Simulation summary

thortveitite (Sc2Si2O7) [C2/m], Sr substituting for Sc, 1 in 6 by r2SCAN => substitution energy 4.06 eV
Hf2Nb2Zn [I4/mmm], (110) surface, 7.0 Å film by r2SCAN => work function 4.41 eV
Hg6As3PCl4 [P1] by r2SCAN+D3(BJ) => formation energy -0.36 eV/atom
Pd2B [Pnnm], In_Pd center, substituted fraction x = 1/16 by PBEsol => substitution energy 1.49 eV
TaW2B4 [Immm] by PET-OMAD-S (machine-learned potential) => volume 9.8 Å³/atom
TiMnIrGe [F-43m] by PBEsol (remark: doubtful: the gap is so narrow that the bands may be crossed or inverted) => computed band gap 0.10 eV
BiTeS [C2/m], (001) surface, 5.6 Å film by HSE06 => ionization energy 4.72 eV
Ba2PtCuZn6 [R-3m], Li_Zn center, substituted fraction x = 1/18 by r2SCAN => lattice constant a 6.622 Å, lattice constant c 17.24 Å, mean distance from the doped site to its 6 nearest neighbours 2.782 Å, change in volume per atom 0.402 %
Mg5Pt3 [P-1], V_Mg× center (site 3 of 3), 32-atom supercell, Pt-rich conditions by PET-OMat-S (machine-learned potential) => formation energy 0.93 eV
Ta4Mo [R-3m], (0001) surface, 14.1 Å film by r2SCAN+rVV10 => density of states within about 0.2 eV of the Fermi level 1.194 states/eV per atom
ordered W0.75Mo0.25C, (100) thin film, ~7 Å thick ({11-20} of the parent hexagonal lattice) by LDA (remark: doubtful) => density of states within about 0.2 eV of the Fermi level 0.370 states/eV per atom
Co4Pd2PtMn2 [C2/m] by HISS => computed band gap 0.00 eV
HfZrCu6 [R-3] by PBEsol => volume 13.9 Å³/atom
CaCo5 [P6/mmm], Hf_Ca center, substituted fraction x = 1/6 by r2SCAN => lattice constant a 4.977 Å, lattice constant c 3.871 Å, mean distance from the doped site to its 18 nearest neighbours 2.995 Å, change in volume per atom -1.605 %
YSc4In3N8 [P2/m], V_In× center (site 2 of 2), 32-atom supercell, referenced to the pure elements by SevenNet-l3i5 (machine-learned potential) => formation energy 3.22 eV
ordered Mg3In0.75Ga0.25 [P4/mmm], Au_Mg center (site 4 of 5), substituted fraction x = 1/48 by r2SCAN => density of states within about 0.4 eV of the Fermi level 0.350 states/eV per atom
Pt2Ni3Al5(101) [P4/mmm], 11.6 Å thin film by BEEF-vdW => computed band gap 0.00 eV
YAP (yttrium orthoaluminate), Pd_Al center, substituted fraction x = 1/8 by HSE06 => lattice constant a 5.428 Å, lattice constant b 7.372 Å, lattice constant c 5.193 Å, mean distance from the doped site to its 6 nearest neighbours 2.050 Å, change in volume per atom 2.565 %
Sc2HfIr2 [P-3m1], (11-20) surface, 6.7 Å film by HSE06 => work function 3.79 eV
Cs2PdTe2 [C2/m] by PBEsol => volume 37.2 Å³/atom
Cr3Fe3GeAs2 [P-62m], (10-10) surface, 20.4 Å film by HSE06 (remark: doubtful) => work function 4.24 eV
HfZr5N6 [P-6m2] by PBEsol => density of states within about 0.4 eV of the Fermi level 0.251 states/eV per atom
Ge3AsP2 [C2/m], sheet, 2 layers by HSE06+D3(BJ) => computed smallest direct gap 1.862 eV
MgLuAlO4 [R3m] by SevenNet-l3i5 (machine-learned potential) => elastic constant C44 82.00 GPa, Poisson's ratio (Hill average) 0.300, longitudinal speed of sound in a polycrystal 6.519 km/s, transverse speed of sound in a polycrystal 3.482 km/s, elastic Debye temperature 510.3 K